DFT results

formula; method; result; measured
NaCl-type MgSe; DFT (PBEsol); "mean clamped-ion dielectric constant 6.710; long-wavelength index of refraction (isotropic average) 2.590; Δn (n_e − n_o) 0.000"; electronic permittivity 5.9 (rock salt), refractive index 2.44 (rock salt, at 589 nm)
fcc Cu; LAK; "density of states within about 0.2 eV of the Fermi energy 0.290 states/eV per atom; mean Fermi velocity ⟨v_F⟩ 11.46 10⁵ m/s; arithmetic mean of the Voigt and Reuss shear moduli 53.70 GPa; polycrystalline Young's modulus (Hill) 143.1 GPa; C11 171.7 GPa; C12 127.8 GPa"; shear modulus 44.1 GPa (291 K), Young's modulus 117 GPa (fcc), C11 168.4 GPa (fcc), C12 123 GPa (fcc, single crystal, 298 K)